First-principles data

C₅H₅NO (No. 92) / DSH / calculated lowest direct band-gap energy E_dir 6.191 eV
CoH₆Rh (No. 148) / DFT-HSE06 / calculated lowest direct band-gap energy E_dir 0.886 eV
As₄Te₅ (No. 11) / evGW@r2SCAN / calculated lowest direct band-gap energy E_dir 1.683 eV
BiCsSe2 (R-3m), on the lattice of SmCsSe2 / DFT-HSE06 / calculated lowest direct band-gap energy E_dir 2.023 eV